[DFT-PBEsol] Sc3Zr2Co2 (No. 12), (001) face, slab thickness = 22.3 Å: calculated bandgap energy = 0.00 eV
[TASK] InGa6As7 (R3), neutral Cu interstitial, 28-atom cell: calculated largest gap near EF = 1.139 eV, calculated HOMO-LUMO energy gap ΔEHL = 0.000 eV
[DFT-r2SCAN] MgZn5S5Te (No. 156), neutral Zn vacancy (site 2 of 5), supercell of 48 atoms: avg. 1NN radial relaxation around the defect (+ outward, − inward) = -0.018 Å, maximum change in position of a host atom = 0.176 Å
[DFT-HSE06] M-YTaO4 (C2/c), Ir substituting for Ta, 1 in 4: cell length a = 6.903 Å, length of lattice vector b = 10.93 Å, unit-cell parameter c = 5.032 Å, average distance from the dopant site to its 4 nearest neighbors = 1.910 Å, per-atom volume change ΔV/V0 = -0.226 %
[optB86b-vdW] NbWAlC (P-3m1): electronic DOS in a window of about ±0.4 eV centered on the Fermi energy = 0.423 states/eV per atom
[MACE-MPA-0 (machine-learned potential)] Ag3Cu4 (I4/mmm): shear modulus (VRH average) = 24.66 GPa, E_Hill = 68.36 GPa, C11 = 125.3 GPa, C12 = 74.84 GPa, C13 = 97.94 GPa, C33 = 105.5 GPa
[rVV10] CrSeI (No. 59): lowest Γ-point phonon frequency excluding acoustic modes (imaginary reported as negative) = 51.69 cm^-1
[DFT-r2SCAN] MgYPt2 (Fm-3m), neutral Y-on-Pt antisite, 32-atom cell, from the pure elements (remark: doubtful): energy of formation = 2.27 eV
[BEEF-vdW] Pb3CdSn2S6 (P-1), neutral S vacancy (next to 4 Pb and 2 Sn), 36-atom cell, from the pure elements (remark: doubtful: it includes the strain energy of another functional's geometry): energy of formation = 1.71 eV
[DFT-HSE06] RbInP (No. 12), (010) face, slab thickness = 4.2 Å: E_vac − E_CBM = 1.36 eV
[DFT-PBEsol] Ni2In3 (P-3m1), Na substituting for Ni, 1 in 12: electronic DOS in a window of about ±0.4 eV centered on the Fermi energy = 0.351 states/eV per atom
[DFT-PBEsol] Sc2Zr3N4 (No. 164), (10-10) face, slab thickness = 5.6 Å: work function = 3.44 eV
[PET-OMat-S (machine-learned potential)] PtNi3CuAl3 (No. 99), Co atom occupying a Pt lattice site, 1 out of 4: ΔE_sub = 1.01 eV
[r2SCAN+rVV10] GeSb2Te4 (No. 160), Ti atom occupying a Ge lattice site, 1 out of 7: total spin moment per cell = 2 μB, maximum spin magnetic moment on a single atom = 1.437 μB
[DFT-PBEsol] CaMgPt2Al2 (P-3m1): incompressibility = 79 GPa
[DFT-r2SCAN] Fe2AgS3 (No. 14), (001) face, slab thickness = 10.6 Å: electronic DOS in a window of about ±0.2 eV centered on the Fermi energy = 0.413 states/eV per atom, near-EF spin polarization = 35.23 %, maximum spin magnetic moment on a single atom = 2.810 μB
[optPBE-vdW] CoPt2 (Cmcm), (001) surface, 9.5 Å film (remark: doubtful: it includes the strain energy of another functional's geometry): specific surface energy = 2.14 J/m2
[Stillinger-Weber (force field)] CdS (P42/mnm), (110) surface, 12.5 Å film: specific surface energy = 0.90 J/m2
[DFT-HSE06] Ti4VGe3 (No. 140), (101) face, slab thickness = 8.8 Å: electronic DOS in a window of about ±0.2 eV centered on the Fermi energy = 0.510 states/eV per atom
[SG4] Zr3AuC (No. 63): electronic DOS in a window of about ±0.4 eV centered on the Fermi energy = 0.672 states/eV per atom
[DFT-PBEsol] Ti6CN3 (No. 11), (001) face, slab thickness = 8.3 Å: work function = 3.57 eV
[DFT-PBEsol] YNiIn2 (No. 63), Mn atom occupying a Ni lattice site, 1 out of 8: ΔE_sub = 1.43 eV
[DFT-r2SCAN] Sc2IrNiPt2 (No. 12): electronic DOS in a window of about ±0.4 eV centered on the Fermi energy = 0.794 states/eV per atom, shear modulus (VRH average) = 84.22 GPa, E_Hill = 221.1 GPa, Poisson's ratio (Voigt–Reuss–Hill average) = 0.313, polycrystalline longitudinal sound velocity = 4.956 km/s, transverse wave speed cT in a polycrystalline solid = 2.588 km/s
[MACE-MPA-0 (machine-learned potential)] SrIn2SnO6 (No. 148): lowest Γ-point phonon frequency excluding acoustic modes (imaginary reported as negative) = 95.12 cm^-1